dangling bond on a germanium atom with two Ge and one O nearest neighbors, in the vicinity of the Al2O3/Ge(001) interface, 0.3 Å into the Ge from interface 2, the lower (001) face of Ge against Al2O3, total charge 0, reaction: Ge-H + HF → Ge-F + H2 by HISS (remark: one path at one site in one model; the reactants have a lower arrangement; not checked against measurements) => E(initial) w.r.t. isolated passivated site (q = 0) + gas-phase HF 0.26 eV
a Si dangling bond (backed by two Si and one O) near the interface of HfO2 on Si(001), 0.4 Å into the Si from interface 1, the upper (001) face of Si against HfO2, total charge 0, reaction: Si-H + HF → Si-F + H2 by r2SCAN+rVV10 (remark: one path at one site in one model; not checked against measurements) => E(initial) w.r.t. isolated passivated site (q = 0) + gas-phase HF -0.17 eV, TS energy vs. isolated neutral passivated site + HF(g) 0.46 eV, product-state energy referenced to the isolated neutral passivated defect and gaseous HF -1.18 eV, reaction energy from isolated reactants to isolated products -1.34 eV
a Ge dangling bond (backed by three Ge) near the interface of GeO2 on Ge(001), 1.5 Å into the Ge from interface 2, total charge 0, reaction: Ge-H + HF → Ge-F + H2 by r2SCAN meta-GGA (remark: one path at one site in one model; the reactants have a lower arrangement; not checked against measurements) => E(initial) w.r.t. isolated passivated site (q = 0) + gas-phase HF -0.13 eV
Si DB backed by three Si atoms near the Si(001)/Al2O3 interface, 0.5 Å into the Si from interface 2, the lower (001) face of Si against Al2O3, total charge 0, reaction: Si-H + HF → Si-F + H2 by RPBE (remark: one path at one site in one model; not checked against measurements) => E(initial) w.r.t. isolated passivated site (q = 0) + gas-phase HF 0.41 eV, TS energy vs. isolated neutral passivated site + HF(g) 1.43 eV, product-state energy referenced to the isolated neutral passivated defect and gaseous HF -0.22 eV, reaction energy from isolated reactants to isolated products -0.89 eV